Simulation summary

CH$_3$C(C)CCH* on Ru(0001) by rev-vdW-DF2 (remark: this method missed its lab check) => formation energy with CH$_4$(g) and H$_2$(g) as reference states 4.01 eV
SiClI/HfSi(210) (Si termination, lattice parameters b < c < a) by r²SCAN+rVV10//rev-vdW-DF2 (remark: the same calculation in rev-vdW-DF2 missed its lab check) => energy of formation from HCl(g), SiH$_4$(g), HI(g) and H$_2$(g) -2.98 eV
Ni(CH$_3$N(CH$_2$)CH$_2$CH$_2$N(CH$_3$)CH$_3$)Cl$_2$ fragment on the nickel/Si-terminated NiSi(111) surface by rev-vdW-DF2 (remark: this method missed its lab check; some starts fell apart, so it may be short-lived) => formation energy referenced to solid Ni and gas-phase CH$_4$, NH$_3$, HCl and H$_2$ 1.80 eV
Mo((CH3)3CN)(N(CH3)2) adsorbed on Mo(110) by optB88-vdW//rev-vdW-DF2 (remark: the same calculation in rev-vdW-DF2 missed its lab check) => ΔE$_{form}$ (ref. Mo(s), CH$_4$(g), NH$_3$(g), H$_2$(g)) 2.34 eV
an O vacancy near the interface of amorphous SiO2 on amorphous InGaZnO4, 1.2 Å into the amorphous InGaZnO4 from interface 2, at a site bonded to 3 In, Fermi level at the VBM of amorphous InGaZnO4, against O2 molecules by DFT-r2SCAN (remark: one site in one model; includes a wider rearrangement of the stack; not converged with the cell's size; a lower structure may be missing; not checked against measurements) => formation energy, charge state +2 0.95 eV
Si-precovered Ir(111) (16.5 Si per nm²) with adsorbed IrCl, 1.03 nm² cell by r²SCAN+rVV10//rev-vdW-DF2 (remark: the same calculation in rev-vdW-DF2 missed its lab check on clean surfaces; the surface itself rearranges; the layer rearranges into a lower form than its reference; an adsorbed state may be short-lived; the layer is metastable) => formation energy E$_f$ with respect to solid iridium and gaseous HCl and H$_2$ -2.07 eV, E$_{ads}$ − E$_{ads}$(clean surface), positive if weaker -2.02 eV
oxygen interstitial defect in amorphous In-Ga-Zn oxide of metal composition In:Ga:Zn = 2:1:1, mean over sites, Fermi level at the conduction band minimum, against ½O2 by HSE06 (relaxed in HSE06) (remark: a learned potential made the glass; not checked against measurements, and a related check on crystals missed) => formation energy of the defect in the 0 charge state 0.91 eV, formation energy of the defect in the -1 charge state 0.39 eV, formation energy of the defect in the -2 charge state -0.89 eV
O vacancy in the vicinity of the a-InGaZnO$_4$/a-HfO$_2$ interface, 5.7 Å into the amorphous HfO2 from interface 1, at a site bonded to 3 Hf, Fermi level at the VBM of amorphous InGaZnO4, against O2 molecules by HISS (remark: one site in one model; a lower structure may be missing; not checked against measurements) => formation energy, charge state +2 -4.45 eV
NH adsorbed on Si-terminated tetragonal MoSi2(112) precovered with 9.7 N per nm², 1.24 nm² cell by r²SCAN+rVV10//rev-vdW-DF2 (remark: the same calculation in rev-vdW-DF2 missed its lab check on clean surfaces; the surface itself rearranges; the layer has a lower arrangement that the search missed; may include a further rebuilding of the surface) => formation energy with NH$_3$(g) and H$_2$(g) as reference states -1.31 eV, E$_{ads}$ − E$_{ads}$(clean surface), positive if weaker -0.71 eV
peroxide defect (q = +2) formed by hole self-trapping in amorphous In-Zn oxide with In:Zn = 5:1, on atoms within a few Å of an O site at the top of the valence band, originally bonded to Zn at 1.90 Å, In at 2.09 Å, In at 2.22 Å, Fermi level at the conduction band minimum, against the perfect film by DFT-HSE06 (remark: a learned potential made the glass; not checked against measurements, and a related check on crystals missed; one site in one model) => formation energy of the defect in the +2 charge state 1.81 eV
interstitial fluorine in amorphous indium gallium oxide (In:Ga = 1:1), at a site where it rests at charge -1 as a fluoride ion, with F bonded to Ga at 1.99 Å, In at 2.11 Å, Fermi level at the conduction band minimum, against ½F2 by DFT-HSE06 (remark: a learned potential made the glass; not checked against measurements; one site in one model) => formation energy of the defect in the -1 charge state -2.98 eV
MoCl$_2$* on Si-terminated Mo$_5$Si$_3$(110) by RPBE//rev-vdW-DF2 (remark: the same calculation in rev-vdW-DF2 missed its lab check) => formation energy E$_f$ with respect to solid molybdenum and gaseous HCl and H$_2$ -1.56 eV
Ta(CH3C(CH2)(CH3)N) adsorbed on N-terminated ε-TaN(10-11) by r²SCAN+rVV10//rev-vdW-DF2 (remark: the same calculation in rev-vdW-DF2 missed its lab check) => ΔE$_{form}$ (ref. Ta(s), CH$_4$(g), NH$_3$(g), H$_2$(g)) 2.18 eV
Al(CH3) adsorbed on Al-terminated Al3Ta(110) by rev-vdW-DF2 (remark: this method missed its lab check) => formation energy E$_f$ with respect to solid aluminum and gaseous CH$_4$ and H$_2$ 0.64 eV
adsorbed cyclo[CH(SiI)CHCHCHCH] on the Si-terminated PtSi(011) surface (axes b < a < c) by r²SCAN+rVV10//rev-vdW-DF2 (remark: the same calculation in rev-vdW-DF2 missed its lab check; some starts fell apart, so it may be short-lived) => energy of formation from HI(g), SiH$_4$(g), CH$_4$(g) and H$_2$(g) 3.60 eV
W (Im-3m), neutral W vacancy by DFT-r2SCAN (remark: not checked against measurements) => formation energy 3.61 eV